HSE06 run on beta-N4Si3, Re at the Si position, charge 0, spin 1/2, about Cs symmetry, nucleus: Si with 4 N at 1.72 to 1.73 Å, 5.28 Å from the atom with the most spin, mean of 2 alike finished: Voronoi atomic spin population ρ = 0.001 electrons, spin-up minus spin-down p occupation in the atom's PAW sphere = 0.001 electrons
PBEsol run on layered hexagonal (held flat) AlN with Ca on 8.33% of the cation sites and Ti on 8.33% of the cation sites, clamped to the wurtzite phase's (0001) plane at -1% biaxial strain, one quasi-random Al40Ca4Ti4N48 cell (remark: the same calculation in HSE06 missed its lab check) finished: theoretical band gap (counting any defect levels) = 1.0 eV
optB88-vdW//rev-vdW-DF2 run on formation of HCO* and OH* from HCOOH* on molybdenum (321) precovered with C6H6 at an areal density of 1.2 × 10¹⁴ cm⁻², 1.67 nm² cell (remark: the same calculation in rev-vdW-DF2 missed its lab check on clean surfaces' barriers) finished: barrier height from the adsorbed reactant to the transition state = 0.18 eV, Ea of the reverse step, with the products adsorbed apart as the reference = 1.91 eV
HISS run on V_Ge near the SiO2/Si0.25Ge0.75(001) interface (Si0.25Ge0.75 strain-relaxed), 2.1 Å into the Si0.25Ge0.75 from interface 2, at a site bonded to 2 Ge + 2 Si (remark: one site in one model; shallow levels aren't counted; the carrier is trapped on other atoms nearby) finished: lowest-energy charge state with the Fermi level at the Si0.25Ge0.75 valence band edge = 0.00 e, thermodynamically stable charge state at EF = E_CBM in Si0.25Ge0.75 = -2 e
r2SCAN ΔSCF on r2SCAN+rVV10 geometries run on O-precovered Ru(0001) (0.25 ML, hcp sites, 2×2), surface Ru atom (bonded to 9 Ru, and to Br of the adsorbate; 1.2 Å below the adsorbate-free surface's top heavy atom; one of 3 alike) beside intact adsorbed SiBr4, coverage 0.99 per nm² (remark: its lab check passed, but had no case like this; at best metastable, as a reacted form is lower) finished: BE(Ru 3d5/2) relative to the Fermi edge with single-line experimental calibration = 279.59 eV, ΔEB(Ru 3d5/2) relative to the substrate line = -0.40 eV, Ru 3d5/2 initial-state shift vs. the substrate line = -0.36 eV, Ru 3d5/2 XPS shift due to final-state effects, measured from the substrate's own peak = -0.04 eV
PBEsol run on clean Si0.25Ge0.75(001)-2×1, band of the Si-H stretch of SiH bonded to two Ge and Si (one mode per cell) at the reacting site after the step SiH3CH3(g) → SiH2CH3* + H* (at the two atoms of one dimer (bare Si and bare Si)), 2.5 nm² cell (remark: not checked against measurements; the product may have lower forms) finished: IR intensity per cell from the dynamic dipole normal to the surface = 11 km/mol
LAK on r2SCAN geometries run on tungsten-doped cubic SrTiO3 (space group Pm-3m), 3.7% Ti-site substitution, 6.2×10²⁰ cm⁻³, periodic array of neutral dopants, at the undoped r2SCAN lattice, no spin-orbit coupling (remark: the same calculation in HSE06 missed its lab check) finished: optical mass m_opt of the unperturbed host bands filled to the same electron concentration = 0.774 m₀, rigid-band unscreened plasma energy of the pristine host at equal electron density = 1.49 eV
PBEsol on HSE06 geometries run on monoclinic HfO2 [P21/c], Li interstitial defect next to Al at the Hf position, charge +1, spin 1/2, about C1 symmetry, nucleus: Li with 5 O at 1.88 to 2.08 Å, 1 Al at 2.41 Å and 2 Hf at 2.76 to 2.84 Å, part of the defect, 1.92 Å from the atom with the most spin finished: isotropic hyperfine constant a(⁷Li) = -2.06 MHz, ⁷Li dipolar hyperfine coupling T (A∥ = a_iso + 2T) = 1.71 MHz, ⁷Li quadrupolar coupling constant CQ = 0.17 MHz, Voronoi atomic spin population ρ = -0.003 electrons
r2SCAN+rVV10 run on (0001) surface of GaN with an F : top-Ga ratio of 3 : 4, ligand transfer F* + Si(CH3)4 → CH3* + SiF(CH3)3, which hands CH3 to a top Ga atom (originally bonded to 3 N and 3 F), 1.40 nm² cell (remark: not checked against measurements; other bonds change too; the polar slab has an unscreened field) finished: ΔE_rxn (separated reactants → separated products) = -0.74 eV, energy to desorb the gaseous product = 0.94 eV
HSE06 on r2SCAN geometries run on amorphous Ga-Zn-O with Ga:Zn = 5:1, O atom (bonded to 2 Ga and 1 Zn; 2.87 Å from the defect) at interstitial H (charge -1; as H on metal; nearest metals Ga at 1.6 Å, Ga at 2.7 Å, Ga at 3.2 Å, Ga at 3.2 Å and Zn at 3.4 Å) (remark: such values missed their lab check; a learned potential made the glass; usually not the lowest form at this charge; includes a lasting rearrangement of the glass) finished: ¹⁷O quadrupolar coupling constant C_Q = 5.99 MHz
LAK on r2SCAN geometries run on InAlP2, P-4m2 phase, with 3.12% of P replaced by S (6.8 × 10^20 cm^-3), ordered alloy, periodic array of neutral dopants, at the undoped r2SCAN lattice, no spin-orbit coupling (remark: not checked against measurements) finished: height of the Fermi level above the conduction band bottom for rigid-band doping of the pure crystal to the same free-electron density = 0.248 eV, rigid-band density of states at the Fermi level of the undoped host at the same electron concentration = 5.2e+21 per eV per cm³
rev-vdW-DF2 run on adsorbed SiH4 → adsorbed SiH3 + adsorbed H on Co/Si-terminated CoSi(100) bearing 3.2 Me-amd ligands per nm², 1.56 nm² cell, Me-amd: N,N'-dimethylacetamidinate (remark: this method missed its lab check on clean surfaces' barriers; the layer rearranges into a lower form than its reference; the layer has a lower arrangement that the search missed) finished: Ea of the reverse step, with the products adsorbed apart as the reference = 0.59 eV
LDA run on a 6-layer stack of WS2 in AbA CaC AbA CaC AbA BcB stacking, sites lettered from the bottom, anions in capitals (remark: not checked against measurements; the LDA lacks long-range dispersion) finished: interlayer binding energy per interface = 12.09 meV Å⁻²
r2SCAN-D4//ωB97X-D3(BJ) run on the gas-phase reaction MoH2Cp2 + Si(NH2)4 → MoH2(NH2)Cp + Si(NH2)3(cyclo[CHCHCHCHCH]), second reactant: a molecular model of an amino group; surface modeled: silicon nitride (remark: not checked against measurements; the saddle lies below the separated products; another of the model's groups binds in the highest saddle, which may lie too low; a lower saddle may exist) finished: activation enthalpy at 298 K relative to the separated reactants on the singlet surface = 233.7 kJ mol⁻¹
rev-vdW-DF2 run on HCOOH* on Ir(211) at an acac precoverage of 1.6 nm⁻², 1.82 nm² cell, acac: acetylacetonate (remark: this method missed its lab check on clean surfaces; the layer rearranges into a lower form than its reference; the search may have missed a lower arrangement of the layer) finished: Ead (negative = bound) = -0.99 eV
rev-vdW-DF2 run on Ru(EtCp)2 adsorbed on bare TiN(111), ending in Ti, coverage 0.68 per nm², reacted: split into RuC14H16 (on Ti) and 2 × H (on Ti), 3 Ru-C and 3 C-H bonds opened and 1 Ru-H bond formed (remark: the same calculation in r2SCAN+rVV10 missed its lab check; other products may be lower) finished: energy of reactive adsorption from the gas phase, negative for exothermic adsorption = -7.25 eV
r2SCAN+rVV10 run on H-terminated Si(100)-(2×1) with one H per dimer atom, reaction Si-H* + Y(MeCp)3 → Si-Y(MeCp)2* + MeCpH (ligand exchange on a hydrogen-ended surface), 1.18 nm² cell (remark: so low a frequency is only rough) finished: lower bound on the imaginary frequency of the transition state = 78 cm-1
RPBE//rev-vdW-DF2 run on the reaction Rh(CH3C(O)CHC(CH2)O)(C2H4)2* → Rh(C2H4)2* + CH3C(O)CHC(CH2)O* on Rh(100) (remark: this method puts whole depositions too far uphill) finished: energy of reaction with all species adsorbed separately = -0.60 eV
HSE06 run on monoclinic (P21/c) HfO2 with Sr on 6.25% of the cation sites and Mo on 6.25% of the cation sites, stress-free, one quasi-random Hf28Sr2Mo2O64 cell finished: one third of the trace of the static dielectric tensor at fixed strain = 20.9, smallest principal value of εr^S (static) = 16.2, ε2^S (static, ε1^S ≤ ε2^S ≤ ε3^S, principal values) = 22.0, largest principal static dielectric constant at fixed strain = 24.4
HSE06 on r2SCAN geometries run on amorphous In-Ga-Zn oxide (In:Ga:Zn = 3:2:1), O atom (bonded to 4 In; 2.51 Å from the defect) at interstitial H (charge -1; as H on metal; nearest metals In at 1.9 Å, In at 2.2 Å, In at 2.7 Å, In at 2.8 Å and Ga at 2.9 Å) (remark: such values missed their lab check; a learned potential made the glass; usually not the lowest form at this charge) finished: ¹⁷O quadrupolar coupling constant C_Q = 2.69 MHz
HSE06 on r2SCAN geometries run on amorphous Ga-Zn oxide (Ga:Zn = 1:1), Zn atom (bonded to 4 O; 3.53 Å from the defect) at interstitial H (charge +1; as a hydroxyl; nearest metals Ga at 2.4 Å, Ga at 2.4 Å, Zn at 2.5 Å, Zn at 2.6 Å and Zn at 2.9 Å) (remark: such values missed their lab check; a learned potential made the glass) finished: zinc-67 quadrupolar coupling C_Q = -20.2 MHz
PW6B95-D3(BJ)//ωB97X-D3(BJ) run on gas-phase formation of Ta(NH2)4Cl and HCl from Ta(NH2)3Cl2 and NH3 by protonolysis (remark: the same calculation in ωB97M-V missed its lab check on transition metals' reaction enthalpies) finished: reaction enthalpy ΔHr (298 K) = 72.8 kJ mol⁻¹
B3LYP-D4/C-PCM run on the aqueous cleavage of the Ge-Ge bond of Ge(OGeH3)2(GeH3)-GeH3 (a cluster model of germanium under its native oxide) by HF2⁻, 3 further explicit waters, etchant at 1 mol/L, direct path with no adduct (remark: this method missed its lab check; ωB97M-V's barriers for Ge and SiGe are far above those from measured etch rates) finished: free energy difference at 25 °C between the two points that fix the ωB97M-V barrier (upper minus lower) = 140.2 kJ mol⁻¹
DD-RSH-CAM run on HfO4Zr [P-1], Ba at the Hf position, an ordered alloy finished: (0/2-) thermodynamic transition level above the valence band edge = 2.30 eV, (0/2-) thermodynamic transition level below the conduction band edge = 4.23 eV
PBEsol on HSE06 geometries run on wurtzite OZn [P63mc], Ga at the Zn position next to Cu at the Zn position, charge +1, spin 1/2, about C1 symmetry finished: sum of Cu atomic spin populations = 0.58 electrons, sum of Ga atomic spin populations = 0.00 electrons, sum of O atomic spin populations = 0.37 electrons, sum of Zn atomic spin populations = 0.05 electrons
optB86b-vdW on r2SCAN geometries run on CoSi2 [Fm-3m], Re impurity, rich limits set by the pure elements or spontaneous vacancies, ignoring other compounds (remark: not checked against measurements) finished: activation energy for interstitial diffusion at equilibrium under Co-rich conditions, referenced to the most stable site = 3.35 eV, activation energy for interstitial diffusion at equilibrium under Si-rich conditions, referenced to the most stable site = 2.87 eV
ωB97X-D3(BJ) run on gas-phase protonolysis TS for Ta(CH3O)3Cl2 + CH3OH → Ta(CH3O)4Cl + HCl, singlet path finished: d(H–Cl) of the forming bond = 1.35 Å, H–Cl Mayer bond order (forming bond) = 0.80
PBEsol ΔSCF on r2SCAN+rVV10 geometries run on clean Co(0001) surface, O atom (bonded to H and C) of intact adsorbed EtCOOH, coverage 1.19 per nm² (remark: its lab check passed, but had no case like this) finished: BE(O 1s) relative to the Fermi edge with single-line experimental calibration = 533.54 eV
RPBE run on interfacial diffusion of H at the Mo(110)/Ti(0001) coincidence interface, matched at 15:14 surface cells, rotated by 0.4°, Ti strained by 1.4% and -0.6% (remark: the same calculation in r2SCAN missed its lab check; an idealized interface; the defect probably lies lower away from the interface; a lower structure of the clean boundary exists) finished: interstitial H migration energy along [-111] = 0.42 eV, interstitial H migration energy along [1-12] = 0.31 eV
B3LYP-D4/C-PCM run on transition state in the aqueous cleavage of the Ge-H bond of GeH2(SiH3)-H (a cluster model of SiGe) by acid hydrolysis with H3O⁺, 3 further explicit waters, etchant at 1 mol/L, direct path with no adduct; at this point: Ge-O forms, Ge-H breaks and 2 H transfers finished: Ge(central)–H(leaving) bond length = 1.796 Å, imaginary-mode frequency νi (magnitude) = 725 cm-1, incipient Ge–O bond length = 2.304 Å, angle between the incoming and leaving groups at the reaction center = 175 deg
r2SCAN ΔSCF on r2SCAN+rVV10 geometries run on clean Al(111) surface, C atom (in C5H7CuO2; bonded to 3 H and C; one of 2 alike) of the adsorbed product of the step Cu(acac)2 → Cu(acac)* + acac*, coverage 0.91 per nm² (remark: not checked against measurements; the product may have lower forms) finished: C 1s BE shift from C with 4 bonded H neighbors in CH4 vapor (WF of the adsorbate-free surface added) = -1.24 eV, initial-state C 1s binding energy shift (vs. C bound to 4 H in gaseous CH4, work function of the adsorbate-free surface added) = 1.63 eV, final-state (FS) term of the C 1s CLS (ref. C bound to 4 H in CH4 gas, adsorbate-free surface WF added) = -2.87 eV
r2SCAN+rVV10 run on Nb2O5 in the amorphous state, reaction Nb-O + CH3OH → Nb-OCH3 + H-O of one molecule with one Nb-O bond, at one 1.83 Å bond picked as typical, with the attacked Nb bonded to 5 O, and the leaving O to 2 Nb at an angle of 136° to the bond, in the product (remark: a learned potential made the glass; other bonds change too; the attacked bond doesn't fully break; the search may have missed a lower form) finished: internuclear distance r between the attacked niobium and the leaving oxygen = 2.04 Å, distance from the molecule-derived O to the attacked Nb site = 2.27 Å, distance of the transferred hydrogen atom from the molecule's oxygen atom = 2.48 Å, leaving O–transferred H separation = 0.99 Å